{"compound": "monoclinic CdZnGa4O8", "space_group": "C2/m", "method": "HSE06@PBE", "calculated E_gap [eV]": 2.33}